Compound  Symmetry  Case  Functional  Remark  Result
β-gallia  -  S_{O}–C_{O} center, S = 1/2 center of charge +1 and roughly C1 symmetry, on one O site coordinated by 3 Ga at 1.91 Å on average and another by 3 Ga at 1.91 Å on average  DD-PBE0 on HSE06 geometries  this charge is never the stable one  total spin-up minus spin-down population of the C atoms 0.66 electrons; total spin-up minus spin-down population of the Ga atoms 0.09 electrons; total spin-up minus spin-down population of the O atoms 0.14 electrons; total spin-up minus spin-down population of the S atoms 0.11 electrons
3C-SiC  F-43m  vanadium (V, which isn't a vacancy) on Si's site, 3C polytype, charge -1, spin 1, about Td symmetry  DD-PBE0 on HSE06 geometries  -  total spin-up minus spin-down population of the C atoms 0.03 electrons; total spin-up minus spin-down population of the Si atoms 0.14 electrons; total spin-up minus spin-down population of the V atoms 1.83 electrons
HZO (HfZrO4)  Pc  Mg_{Hf}–C_{O} center, polar o-phase, (001) planes stacked Hf/Zr/Hf/Zr, q = -1, spin state S = 1/2, O site with a first shell of 2 Hf + 1 Zr at d_avg = 2.11 Å, local symmetry ~C1  PBEsol on HSE06 geometries  -  total spin-up minus spin-down population of the C atoms 0.56 electrons; total spin-up minus spin-down population of the Hf atoms 0.07 electrons; total spin-up minus spin-down population of the Mg atoms 0.01 electrons; total spin-up minus spin-down population of the O atoms 0.28 electrons; total spin-up minus spin-down population of the Zr atoms 0.08 electrons